SrLaMgRuO6 (Pc); r2SCAN; shear modulus: 79 GPa; modulus of elasticity: 201 GPa
AgCuZnGeTe4(101) slab (I-4); r2SCAN+rVV10 (remark: may be polar); γ_surf: 0.5 J/m²
tetragonal perovskite NaTaO3; HSE06; theoretical direct band gap: 4.21 eV [experiment: NaTaO3 (orthorhombic perovskite, Pnma): band gap 4.0 eV]
NaAlO2 (Pna21); G0W0 from r2SCAN; theoretical direct–fundamental quasiparticle gap difference (G₀W₀, electron–hole interaction neglected): 0.06 eV
Ca2C3 (C2/m); the RPA on formation and cohesion (on r2SCAN's orbitals); RPA formation energy: -0.24 eV atom⁻¹; RPA atomization energy per atom: 5.13 eV atom⁻¹
Ti3TeS5 (P3m1); derived from r2SCAN and from the RPA on formation and cohesion (on r2SCAN's orbitals); formation energy difference (RPA − DFT): 0.093 eV atom⁻¹
rock-salt NaCl(100) slab (Fm-3m); r2SCAN+rVV10; γ_surf: 0.3 J/m² [experiment: surface energy 0.3 J/m² (halite, single crystal, (100) face)]
Mg2Al4Si5O18 (Cccm); HSE06; theoretical direct band gap: 6.72 eV